amorphous InGaZnO4 cooled from the melt at 270 K/ps, In atom (bonded to 6 O; 3.88 Å from the defect) at an O vacancy holding two H (charge 0; as two H on metals; the missing O was bonded to 2 Ga and 1 Zn; nearest metals Zn at 1.8 Å, Ga at 2.0 Å, Ga at 2.2 Å, In at 3.6 Å and Zn at 3.7 Å) by DFT-r2SCAN (remark: not checked against measurements; a learned potential made the glass; includes a lasting rearrangement of the glass; with the core hole its sign may differ) → initial-state ΔBE(In 1s) vs. the In mean in the defect-free film 0.00 eV, initial-state In 1s core-level shift (CLS) from the same atom's binding energy in the pristine structure 0.04 eV